Calculated properties

Within MACE-MPA-0 (machine-learned potential), CdCuBi4S8 (cadmium copper bismuth sulfide) [C2/m] (remark: doubtful: the cell and its end members may not have kept one structure) is found to have a formation energy referenced to the C2/m phases of CuBi2S4 and CdBi2S4 of 6.721 meV per atom.